Computed values

thulium molybdenum carbide Tm2Mo2C3 (space group C2/m, monoclinic), (100) surface, C-terminated, with Tm beneath by r2SCAN meta-GGA -> E_vac − EF 4.9 eV
C15 LaRh2, (100) surface, La-terminated, with 2 Rh beneath by r2SCAN meta-GGA -> E_vac − EF 2.9 eV
Lu-Cr-Al compound LuCr4Al8 (space group I4/mmm, tetragonal), (110) surface, terminated by half a layer of Cr, with 2 Al beneath by r2SCAN meta-GGA -> E_vac − EF 4.3 eV
CrNdOSe2 (space group C2/m, monoclinic), (001) surface, Se-terminated, with Cr beneath by r2SCAN meta-GGA -> E_vac − EF 5.6 eV
NbP (niobium phosphide) (space group P-6m2, hexagonal), (10-11) surface, Nb-terminated, with P beneath by r2SCAN meta-GGA -> E_vac − EF 3.6 eV
FeSi-type RhSn, (111) surface, terminated by 3 Rh, with 3 Sn beneath by r2SCAN meta-GGA -> E_vac − EF 4.6 eV
Cu2GeSiSr (space group I4mm, tetragonal), (101) surface, terminated by half a layer of Sr, with Cu and Si beneath by r2SCAN meta-GGA -> E_vac − EF 2.4 eV
strontium tantalum oxide Sr3Ta4O12 (space group Im-3, cubic), (110) surface, terminated by half a layer of O, with Sr2Ta2O2, 4 O and SrTa2O2 beneath by r2SCAN meta-GGA -> E_vac − EF 3.0 eV
AsGeLa4Se2 (space group P2/m, monoclinic), (001) surface, terminated by half a layer of La, with GeSe, 2 La and AsSe beneath by r2SCAN+rVV10 -> E_vac − EF 1.7 eV
magnesium manganese rhodium boride Mg2MnRh5B2 (space group P4/mbm, tetragonal), (001) surface, Mg2MnB2-terminated, with 5 Rh beneath by r2SCAN meta-GGA -> E_vac − EF 3.0 eV
Sr-Ag-Al compound SrAgAl6 (space group P4/mmm, tetragonal), (001) surface, terminated by half a layer of Sr, with Al beneath by r2SCAN meta-GGA -> E_vac − EF 3.1 eV
LaSb2 (space group Cmce), (001) surface, ending in Sb over La by r2SCAN+rVV10 -> E_vac − EF 4.7 eV
strontium magnesium rhenium oxide Sr2MgReO6 (space group C2/m, monoclinic), (001) surface, O-terminated, with Sr beneath by r2SCAN meta-GGA -> E_vac − EF 2.9 eV
Er-Ga compound ErGa (space group Cmcm, orthorhombic), (001) surface, ErGa-terminated, with ErGa beneath by r2SCAN meta-GGA -> E_vac − EF 3.5 eV
U-Fe-Ga compound UFeGa5 (space group P4/mmm, tetragonal), (001) surface, terminated by half a layer of Fe, with 2 Ga beneath by r2SCAN meta-GGA -> E_vac − EF 4.1 eV
vanadium sulfide V9S8 (space group P1, triclinic), (010) surface, terminated by 2 S, with V beneath by r2SCAN meta-GGA -> E_vac − EF 5.0 eV